The C–C complex (CSi–CSi) in beta-silicon nitride (charge +1, spin 1/2, about Cs symmetry, nucleus: N with 1 C at 1.53 Å and 2 Si at 1.76 to 1.77 Å, 2.41 Å from the atom with the most spin, mean of 2 alike) was studied in r2SCAN on HSE06 geometries (remark: the sign means little, as η is near 1), where its quadrupole coupling eQVzz/h of ¹⁴N equals -3.96 MHz.
Within r2SCAN on HSE06 geometries, the P–H complex (P_Si–H_i) in sinoite (disilicon dinitride oxide) (charge +1, spin 1/2, about C1 symmetry, nucleus: N with 3 Si at 1.72 to 1.73 Å, 2.52 Å from the atom with the most spin) (remark: this charge is never the stable one) is found to have a quadrupole coupling eQVzz/h of ¹⁴N of -2.09 MHz and a net spin on the atom (in its Voronoi cell) of 0.038 electrons.